First-principles data

methylated amorphous SiO2 (a model of SiOCH), with 2.8 Si-CH3 and 1.4 OH per nm², bis(2,4-dimethylpentadienyl)ruthenium adsorbed on a full inhibitor layer of (dimethylamino)trimethylsilane (bound by SiMe3(NMe2) + H* → SiC3H9* + C2H7N; 0.7 per nm²), 1.45 nm² cell
functional: r²SCAN+rVV10
remark: one patch of a glass that a learned potential made; the slab may have a lower form
shortest distance from the molecule's H to the surface's O: 2.55 Å
height of the precursor's Ru above the undisturbed layer's top heavy atom: 1.2 Å
net Bader charge of the adsorbed molecule: 0.01 e

a-WO3 surface (4.1 OH nm⁻²) representing the native oxide of tungsten, bis(ethylcyclopentadienyl)ruthenium adsorbed on a full inhibitor layer of (dimethylamino)trimethylsilane (bound by SiMe3(NMe2) + H* → SiC3H9* + C2H7N; 2.7 per nm²), 1.46 nm² cell
functional: r²SCAN+rVV10
remark: one patch of a glass that a learned potential made
shortest distance from the molecule's H to the surface's O: 2.46 Å
height of the precursor's Ru above the undisturbed layer's top heavy atom: 1.5 Å
net Bader charge of the adsorbed molecule: 0.00 e